[DFT (r2SCAN)] CaPd3Au2 (space group P6/mmm), Cd substituting for Ca, 1 in 6 (remark: doubtful): substitution energy E_sub = 2.59 eV
[DFT (r2SCAN)] monoclinic Sr3Ir2Ga4 (space group C2/m), La_Sr (15-fold site), sublattice concentration 1/12: D(E) averaged from about 0.4 eV below to about 0.4 eV above EF = 0.555 states/eV per atom
[DFT (r2SCAN)] rhombohedral LaAlO3 (space group R-3c), Ru_Al, 25% Ru doping: length of lattice vector a = 5.424 Å, lattice parameter c = 13.34 Å, mean dopant–neighbour distance over the 6 closest atoms = 2.033 Å, change in average atomic volume = 3.905 %
[DFT (r2SCAN)] orthorhombic RbK3Na2Li2Te4 (space group Fmm2): electron effective mass = 0.26 m_0
[PET-OMat-S (machine-learned potential)] rhombohedral MgPbS2 (space group R-3m): elastic stiffness constant C44 = 40.54 GPa, Hill-averaged Poisson ratio = 0.273, longitudinal wave velocity of the polycrystalline aggregate = 4.394 km/s, shear sound speed (polycrystalline) = 2.458 km/s, elastic-constant Debye temperature TD = 289.3 K
[rVV10] orthorhombic NbCl2BrI (space group Immm): computed max. energy gap near EF = 0.942 eV, computed highest occupied to lowest unoccupied eigenvalue gap = 0.942 eV
[HISS+SOC] tetragonal SrAuP (space group I41md), (100) surface, 4.3 Å thick film: computed Eg^dir = 0.733 eV
[SevenNet-l3i5 (machine-learned potential)] Ca6NiSb2 (space group P-62m): mean atomic volume = 30.5 Å³/atom
[DFT (PBEsol)] Zr2Ta2MoC5 (space group Imm2): lowest zone-center optical phonon frequency (negative if imaginary) = 91.34 cm⁻¹
[r2SCAN+D3(BJ)] monoclinic Zr2Te (space group C2/m), (100) surface, 22.8 Å thick film: surface energy σ = 1.11 J/m^2
[HISS] tetragonal VPO5 (space group P4/nmm): computed Eg^dir = 4.198 eV, reciprocal of the direction-averaged inverse hole effective mass = 1.869 m_0
[hybrid DFT (HSE06)] monoclinic Au3In4 (space group C2/m), V_In^× (6-fold site), cell size N_atoms = 28: D(E) averaged from about 0.4 eV below to about 0.4 eV above EF = 0.344 states/eV per atom
[EAM (force field)] Co2Pt6Ni (space group Fmmm), (010) surface, 22.5 Å film: surface energy σ = 2.52 J/m^2
[hybrid DFT (HSE06)] rhombohedral PtTe (space group R-3m), Ta_Pt, sublattice concentration 1/14 (remark: doubtful: it includes the strain energy of another functional's geometry): substitution energy E_sub = 0.43 eV
[hybrid DFT (HSE06)] trigonal VMo3Ga2C2 (space group P3m1), (11-20) surface, 4.5 Å thick film (remark: doubtful: it includes the strain energy of another functional's geometry): surface energy σ = 2.45 J/m^2
[rSCAN] monoclinic Al6PAs5 (space group Cm), Al_As^× (site 2 of 3), cell size N_atoms = 36: maximum local spin moment = 0.169 Bohr magnetons